DFT results

rhombohedral Ca₄Ni₃Rh₃Ga₂ in R-3m, rhombohedral | r2SCAN | density 6.39 g/cm³ | cohesive energy 4.14 eV/atom | states at Fermi level 0.605 per eV per atom
PaVO5 in Pnma | r2SCAN | electronic permittivity by r2SCAN 3.86